First-principles data

Compound & Space group & Case & Functional & Theoretical VBM–CBM gap [eV] & measured \\
\hline
alpha-O2Pb & Pbcn, no. 60 & P = 2 GPa & HSE06 & 0.3 & O2Pb (β, P42/mnm) at ambient pressure: optical gap 1.7 eV \\
SZr & P4/nmm, no. 129 & +1% uniaxial strain parallel to [100] & HSE12s & 0.0 & unstrained SZr (NaCl type, Fm-3m): band gap 0 eV (a metal, no gap) \\